First-principles data

Formula & Space group & Method & Remark & Total magnetic moment per atom [Bohr magnetons per atom] \\
\hline
Bi₂Ti₂O₇ (bismuth pyrotitanate) & Ima2 & r2SCAN & - & 0.0 \\
Cu₃AuS₂ & R3̄m & HSE06 & - & 0.0 \\
Ti2TaO3 & P-62m & r2SCAN & the magnetic order is undecided & 0.0 \\
VMoN₃ & Cmcm & r2SCAN & - & 0.3 \\
CsRbGd₂O₄ & P6̄m2 & r2SCAN & - & 0.0 \\
Mg₂Zr₆N₉ & Cmc2₁ & r2SCAN & - & 0.0 \\
NaRh₅P₃ & P4/nmm & r2SCAN & - & 0.0 \\
MnIr2Al4 & Immm & r2SCAN & - & 0.0 \\
Ba₂Cu & R3m & vdW-DF-cx & - & 0.0 \\
Ba₄Ga₂O₇ & P2₁/c & r2SCAN & - & 0.0 \\
AgHgVO₄ & C2/c & r2SCAN & - & 0.0 \\
spinel silver orthomolybdate & - & r2SCAN & - & 0.0 \\
MgCoIr & Cmcm & r2SCAN & - & 0.0 \\
CuPdO₂ & Pmmm & r2SCAN & - & 0.0 \\
Ag₅Cu₂I₈ & P4̄2m & r2SCAN & - & 0.0 \\
Cu₁₅BeB₁₆PSe₃₁ & P1 & PBEsol & - & 0.0 \\
CsAuTe & Pmma & r2SCAN & - & 0.0 \\
BaCuAl₃N₄ & P1̄ & HSE06 & - & 0.0 \\
CuMg₃₀InV₁₆O₇₂ & P3 & r2SCAN & - & 0.0 \\
LaNiC₂ (lanthanum nickel dicarbide) & Amm2 & PBEsol & - & 0.0 \\
MnFeRh2 & Fm-3m & r2SCAN & - & 2.3 \\
ordered Sr₀.₇₅Ca₂.₂₅N₂ & R3̄ & r²SCAN+U & - & 0.0 \\
Ni16SnSi7O32 & P-43m & r²SCAN+U & - & 0.0 \\
Rb₂BiSb & P2₁2₁2₁ & r²SCAN+rVV10 & - & 0.0 \\